| crystal | space group | theory | result |
|---|---|---|---|
| In₃AgPt₁₂ | P4/mmm | r²SCAN | interband imaginary permittivity ε″ at 0.5 eV 107; interband imaginary permittivity ε″ at 0.75 eV 68; interband imaginary permittivity ε″ at 1 eV 44; interband imaginary permittivity ε″ at 1.25 eV 34; interband imaginary permittivity ε″ at 1.5 eV 33; interband imaginary permittivity ε″ at 2 eV 29 |
| TlPuBr5 | C2/c | r2SCAN+rVV10 | magnetization 0.20 T |